Calculated properties

We ran B3LYP-D4/C-PCM on the third intermediate in the aqueous cleavage of the Si-N bond of SiF3-NHSiF3 (a cluster model of silicon nitride) by F⁻ (3 further explicit waters, etchant at 1 mol/L, associative path; at this point: adduct) and found that its distance between the central Si and the leaving N is 2.066 angstrom, its Si–O bond distance (new bond) is 1.730 angstrom and its bond angle between the newly attached and departing groups is 89 deg.
When the protonolysis reaction SiBr$_{4}$(g) + HN(CH$_{3}$)$_{2}$(g) → SiBr$_{3}$N(CH$_{3}$)$_{2}$(g) + HBr(g) is calculated with ωB97X-D3(BJ), the d(Si–N) of the new bond in the first product is 1.69 angstrom, the Mayer bond order of the new Si-N bond in the first product is 1.29, the Hirshfeld partial charge on the Si atom of the first product is 0.32 e, the new H–Br bond length in the second product is 1.42 angstrom and the Mayer bond order (MBO) of the newly formed H–Br bond in the second product is 0.99.
We ran B3LYP-D4/C-PCM on the third intermediate in the aqueous cleavage of the Si-N bond of Si(NH2)(OH)2-NHSiH3 (a cluster model of silicon nitride) by HF with H3PO4 (3 further explicit waters, etchant at 1 mol/L, its parts already together, associative path; at this point: adduct) and found that its distance between the central Si and the leaving N is 1.978 angstrom, its Si–F bond distance (new bond) is 1.701 angstrom and its bond angle between the newly attached and departing groups is 87 deg.
When the fourth transition state in the aqueous cleavage of the Si-N bond of SiF3-NHSi(NH2)3 (a cluster model of silicon nitride) by HF (3 further explicit waters, etchant at 1 mol/L, associative path; at this point: Si-N breaks) is calculated with B3LYP-D4/C-PCM, the distance between the central Si and the leaving N is 3.035 angstrom and the imaginary frequency magnitude is 55 cm^-1.
We ran B3LYP-D4/C-PCM on the third activated complex formed as the OH⁻ ion breaks the Si–N bond of SiF$_{3}$-NHSiH$_{3}$ (a cluster mimicking silicon nitride) in aqueous solution (2 further explicit waters, etchant at 1 mol/L, associative path; at this point: Si-N breaks and H transfer) and found that its distance between the central Si and the leaving N is 2.031 angstrom and its imaginary frequency magnitude is 286 cm^-1.
When the first Si-N cleavage intermediate (silicon nitride cluster model SiF$_{3}$-NHSiH$_{3}$, etching species HF$_{2}$⁻, aqueous) (2 further explicit waters, etchant at 1 mol/L, associative path; at this point: adduct) is calculated with B3LYP-D4/C-PCM, the distance between the central Si and the leaving N is 1.729 angstrom.
We ran B3LYP-D4/C-PCM on the second transition state for Si-N bond cleavage in the silicon nitride cluster model Si(NH$_{2}$)$_{3}$-NH$_{2}$ by H$_{3}$PO$_{4}$ in water (6 further explicit waters, etchant at 1 mol/L, associative path; at this point: Si-N breaks) and found that its distance between the central Si and the leaving N is 2.997 angstrom and its imaginary frequency magnitude is 68 cm^-1.
We ran B3LYP-D4/C-PCM on the second transition state in the aqueous cleavage of the Si-N bond of Si(OH)3-NHSi(OH)3 (a cluster model of silicon nitride) by HF with HCl (3 further explicit waters, etchant at 1 mol/L, its parts already together, associative path; at this point: Si-N breaks) and found that its distance between the central Si and the leaving N is 2.392 angstrom and its imaginary frequency magnitude is 156 cm^-1.
When transition state 3 for aqueous-phase rupture of the Si–N bond by H$_{3}$PO$_{4}$ in a SiF$_{3}$-N(SiH$_{3}$)$_{2}$ cluster representing silicon nitride (2 further explicit waters, etchant at 1 mol/L, associative path; at this point: 2 H transfers) is calculated with B3LYP-D4/C-PCM, the distance between the central Si and the leaving N is 1.795 angstrom and the imaginary frequency magnitude is 767 cm^-1.
When the sixth transition state in the aqueous cleavage of the Si-N bond of Si(NH2)F2-NHSiH3 (a cluster model of silicon nitride) by HF with H3PO4 (3 further explicit waters, etchant at 1 mol/L, its parts already together, associative path; at this point: Si-N breaks and H transfer) is calculated with B3LYP-D4/C-PCM, the distance between the central Si and the leaving N is 3.113 angstrom and the imaginary frequency magnitude is 66 cm^-1.
We ran B3LYP-D4/C-PCM on the second transition state in the aqueous cleavage of the Si-N bond of Si(OSi(OH)3)(OH)2-NHSiH3 (a cluster model of nitride with silica on it) by HF with H3PO4 (3 further explicit waters, etchant at 1 mol/L, its parts already together, associative path; at this point: Si-N breaks) and found that its distance between the central Si and the leaving N is 2.406 angstrom and its imaginary frequency magnitude is 177 cm^-1.
When the second transition state in the aqueous cleavage of the Si-N bond of SiF$_{3}$-NHSiH$_{3}$ (a cluster model of silicon nitride) by acid hydrolysis with H$_{3}$O⁺ (6 further explicit waters, etchant at 1 mol/L, associative path; at this point: H transfer) is calculated with B3LYP-D4/C-PCM, the distance between the central Si and the leaving N is 1.736 angstrom and the imaginary frequency magnitude is 263 cm^-1.
When the activated complex in the gas-phase protolytic reaction between SiH$_{3}$N(CH$_{3}$)$_{2}$ and H$_{2}$O$_{2}$ that yields SiH$_{3}$OOH and HN(CH$_{3}$)$_{2}$ (via the spin-singlet route) is calculated with ωB97X-D3(BJ), the Si···N separation in the bond undergoing cleavage is 1.85 angstrom, the Mayer bond order of the breaking Si–N bond is 0.81, the H···O separation in the bond undergoing cleavage is 1.32 angstrom, the Mayer bond order of the breaking H–O bond is 0.40, the r_Si–O (forming bond) is 2.25 angstrom and the Mayer bond order of the forming Si-O bond is 0.37.
When the second transition state in the aqueous cleavage of the Si-N bond of Si(SiH3)2(NH2)-NHSiH3 (a cluster model of silicon-rich nitride) by HF with H3O⁺ (3 further explicit waters, etchant at 1 mol/L, its parts already together, associative path; at this point: H transfer) is calculated with B3LYP-D4/C-PCM, the distance between the central Si and the leaving N is 1.819 angstrom and the imaginary frequency magnitude is 935 cm^-1.
We ran B3LYP-D4/C-PCM on IM2 along the aqueous-phase pathway for Si–N bond breaking by the H$_{2}$F$_{3}$⁻ anion in the Si(NH$_{2}$)F$_{2}$-NHSiH$_{3}$ cluster model of silicon nitride (3 further explicit waters, etchant at 1 mol/L, associative path; at this point: adduct) and found that its distance between the central Si and the leaving N is 1.708 angstrom.
We ran B3LYP-D4/C-PCM on the third transition state in the aqueous cleavage of the Si-N bond of Si(OH)2F-NHSiH3 (a cluster model of silicon nitride) by HF with H3PO4 (3 further explicit waters, etchant at 1 mol/L, its parts already together, associative path; at this point: Si-O breaks) and found that its distance between the central Si and the leaving N is 1.930 angstrom and its imaginary frequency magnitude is 80 cm^-1.
We ran ωB97X-D3(BJ) on an intermediate of the gas-phase ligand exchange Sc(Me-amd)Cp2 + SiH2Cl2 → ScCp2Cl + SiH2ClN(C(CH3)(NCH3))(CH3) (singlet, with both the old and the new bonds; Me-amd: N,N'-dimethylacetamidinate) and found that its Si–N distance (bond formed in the reaction) is 1.91 angstrom and its Mayer bond order for the silicon–nitrogen bond established in the course of the reaction is 0.70.
We ran B3LYP-D4/C-PCM on the first intermediate in the aqueous cleavage of the Si-N bond of SiF3-NHSiH3 (a cluster model of silicon nitride) by acid hydrolysis with H3O⁺ (4 further explicit waters, etchant at 1 mol/L, associative path; at this point: adduct) and found that its distance between the central Si and the leaving N is 1.736 angstrom, its Si–O bond distance (new bond) is 1.758 angstrom and its bond angle between the newly attached and departing groups is 119 deg.
We ran B3LYP-D4/C-PCM on the second intermediate in the aqueous cleavage of the Si-N bond of SiH(OH)2-NHSiH3 (a cluster model of silicon nitride) by F⁻ with NH4⁺ (3 further explicit waters, etchant at 1 mol/L, its parts already together, associative path; at this point: adduct) and found that its distance between the central Si and the leaving N is 2.057 angstrom, its Si–F bond distance (new bond) is 1.700 angstrom and its bond angle between the newly attached and departing groups is 177 deg.
We ran B3LYP-D4/C-PCM on the third intermediate in the aqueous cleavage of the Si-N bond of Si(NH2)2(OH)-NHSiH3 (a cluster model of silicon nitride) by acid hydrolysis with H3O⁺ (4 further explicit waters, etchant at 1 mol/L, associative path; at this point: adduct) and found that its distance between the central Si and the leaving N is 1.744 angstrom.
We ran B3LYP-D4/C-PCM on the third activated complex formed as the HF$_{2}$⁻ ion breaks the Si–N bond of Si(NH$_{2}$)$_{2}$(OH)-NHSiH$_{3}$ (a cluster mimicking silicon nitride) in aqueous solution (1 further explicit water, etchant at 1 mol/L, associative path; at this point: H transfer) and found that its distance between the central Si and the leaving N is 1.846 angstrom and its imaginary frequency magnitude is 306 cm^-1.
When the fifth intermediate in the aqueous cleavage of the Si-N bond of Si(OSiH3)(NH2)2-NHSiH3 (a cluster model of silicon oxynitride) by two HF (3 further explicit waters, etchant at 1 mol/L, its parts already together, associative path; at this point: adduct) is calculated with B3LYP-D4/C-PCM, the distance between the central Si and the leaving N is 1.968 angstrom, the Si–F bond distance (new bond) is 1.719 angstrom and the bond angle between the newly attached and departing groups is 87 deg.
We ran B3LYP-D4/C-PCM on the intermediate in the aqueous cleavage of the Si-N bond of Si(NH$_{2}$)$_{3}$-NH$_{2}$ (a cluster model of silicon nitride) by H$_{3}$PO$_{4}$ (no further explicit waters, etchant at 1 mol/L, associative path; at this point: adduct) and found that its distance between the central Si and the leaving N is 1.957 angstrom, its Si–O bond distance (new bond) is 1.695 angstrom and its bond angle between the newly attached and departing groups is 90 deg.
We ran B3LYP-D4/C-PCM on the first intermediate in the aqueous cleavage of the Si-N bond of Si(OSiH3)2(NH2)-NHSiH3 (a cluster model of silicon oxynitride) by F⁻ with NH4⁺ (3 further explicit waters, etchant at 1 mol/L, its parts already together, associative path; at this point: adduct) and found that its distance between the central Si and the leaving N is 1.737 angstrom, its Si–F bond distance (new bond) is 1.799 angstrom and its bond angle between the newly attached and departing groups is 89 deg.